Computed values

## Sn₂Ge₂SeTe₃ (Cm)
DFT (r2SCAN) results
orientationally averaged effective hole mass (harmonic average): 0.252 m_0

## ordered W₀.₅Mo₀.₅Te₂ (P6̄m2)
rev-vdW-DF2 results
remark: doubtful
orientationally averaged effective hole mass (harmonic average): 1.427 m_0

## AlB₇P₈ (Pmm2)
optB88-vdW results
orientationally averaged effective hole mass (harmonic average): 0.462 m_0

## sphalerite zinc selenide, (001)-plane biaxial strain: +1.2%
WC results
orientationally averaged effective hole mass (harmonic average): 0.232 m_0
elastic strain energy: 1.327 meV per atom
average in-plane stress (σxx + σyy)/2 (tensile > 0): 0.759 GPa
experiment: unstrained ZnSe (zincblende, F-43m): hole mass 0.6 m_e (300 K)

## Ga₇BP₈ (Pm)
GLLB-SC results
orientationally averaged effective hole mass (harmonic average): 0.318 m_0

## CaSc2HfO6 (R32)
DFT-PBE results
orientationally averaged effective hole mass (harmonic average): 0.784 m_0

## In₂Ga₃AsN₄ (P1)
DFT-PBE results
remark: doubtful: the gap is so narrow that the bands may be inverted
orientationally averaged effective hole mass (harmonic average): 0.088 m_0

## ordered AlAs₀.₅Sb₀.₅ (R3m)
DFT-PBEsol results
orientationally averaged effective hole mass (harmonic average): 0.204 m_0

## ordered Ga₀.₅Al₀.₅P (P3m1)
rev-vdW-DF2 results
orientationally averaged effective hole mass (harmonic average): 0.312 m_0

## ordered Hf₀.₅Zr₀.₅O₂ (I4₁/a), +0.5% axial strain in the [001] direction
DFT (r2SCAN) results
remark: doubtful
orientationally averaged effective hole mass (harmonic average): 1.293 m_0

## Ta3VO10 (Pm)
DFT (r2SCAN) results
orientationally averaged effective hole mass (harmonic average): 2.941 m_0

## CdMnSe2 (Pm)
AM05 results
remark: doubtful
orientationally averaged effective hole mass (harmonic average): 0.386 m_0